Simulation summary

Calculations on the reaction Hf(NH3)Cp2* → Hf(NH2)Cp2* + H* on Hf/N-terminated HfN(100) with harmonic transition-state theory on optB88-vdW//rev-vdW-DF2 (remark: the same calculation in rev-vdW-DF2 missed its lab check on barriers; the barrier may be far too high, as the path may not begin at the reactant's lowest pose; DFT didn't follow the whole path) yield a log10 k_f(200 °C) in s⁻¹ of 1.2, a log10 k_f(300 °C) in s⁻¹ of 3.3, a log10 k_f(400 °C) in s⁻¹ of 4.8 and a lg(k_rev/s⁻¹) at 300 °C, site-normalised, unit coverages of -12.0.